formula, symmetry, functional, shear modulus G [GPa], E-modulus [GPa]
CaScHg2, Fm-3m, r2SCAN meta-GGA, 29, 76
Ba2InSb3Te, Cm, r2SCAN meta-GGA, 21, 53
BaSbO₃, Fm3̄m, r2SCAN meta-GGA, 68, 175
Cs2SrSiSe4, P21/c, r2SCAN meta-GGA, 10, 26
GaSi₂Se, P3̄m1, r2SCAN+rVV10, 30, 74
ordered Ga₁.₂₅Al₁.₇₅O₄, R3m, r2SCAN meta-GGA, 63.5, 166
LiV₂O₅, Cmc2₁, r2SCAN+U, 22, 61
Y₂ThRu₆, C2/c, DFT (PBEsol), 38, 107
Ba₄Re₆O₁₉, I23, r2SCAN meta-GGA, 50, 133
CuPd₄O₅, Ama2, r2SCAN+U, 40, 111
Y₂HfN₃, C2/m, r2SCAN meta-GGA, 151, 364
HoV6Sn6, P6/mmm, r2SCAN meta-GGA, 88, 216
Li₃Hf₃Ta₂Co₅Ge₅, C2, r2SCAN+rVV10, 103, 256
Ba₃Lu₂In₂O₉, R3, r2SCAN meta-GGA, 56, 146
In7B6Se6, R-3, r2SCAN meta-GGA, 8, 18
α-V₂O₅, -, r2SCAN+rVV10, 40, 102
Zr₂GaN, P6₃/mmc, r2SCAN meta-GGA, 99, 244
SrBiFeTiO₆, R3, r2SCAN+U, 65.7, 167
WRuB4, P-6m2, r2SCAN meta-GGA, 223, 540
Cu2MgTiO4, P2/m, r2SCAN+U, 55, 146
Ti₃Ge, Cmcm, r2SCAN meta-GGA, 58, 151
MgNi2Ge, Fm-3m, DFT (PBEsol), 46, 124
Bi₄Ta₁₈O₁₃, P4/mmm, r2SCAN meta-GGA, 91, 231
Cd₂AsI, P4̄m2, r2SCAN+rVV10, 11, 31